Calculated properties

When Bi3S3O2 (I4/mmm, no. 139) (under biaxial strain of +2.4% in the (001) plane, other dimensions fixed) is calculated with rVV10, the lowest optical phonon at the zone centre (negative if imaginary) is -67.51 cm⁻¹.
We ran LDA on D022 TiAl3 (I4/mmm, no. 139) and found that its density of states within about 0.2 eV of the Fermi level is 0.423 states/eV per atom and its mean Fermi velocity is 4.697 10⁵ m/s.
When NbRuPtAl (I-4m2, no. 119) is calculated with SevenNet-l3i5 (machine-learned potential), the elastic constant C44 is 54.43 GPa and the Poisson's ratio (Hill average) is 0.406.
When ordered VS0.5Se0.5Te (R3m, no. 160) (constrained to the Zr2SSeTe2 lattice) is calculated with LDA, the density of states within about 0.2 eV of the Fermi level is 0.576 states/eV per atom, the spin polarisation near the Fermi level is 78.41 % and the largest spin moment on one atom is 1.367 μB.
When La2ScZrP4 (P2/m, no. 10) (constrained to the Y2ScZrP4 lattice) is calculated with GGA-PBEsol, the electron-phonon coupling constant λ is 0.207 and the electrons' mean free path at 300 K is 13.89 nm.
When ordered In0.2Sc0.2Al0.6N (R3m, no. 160) is calculated with r2SCAN+D3(BJ)+SOC, the calculated band gap is 1.98 eV.
We ran GGA-PBEsol on InSb-IV (Cmcm) (+1.2% uniaxial strain along [001]) and found that its longest distance from In to its first shell of neighbours is 3.555 Å and its mean transverse strain is -0.193 %.
We ran LDA on In2Al4P3As3 (P3m1, no. 156) and found that its volume is 22.8 Å³/atom.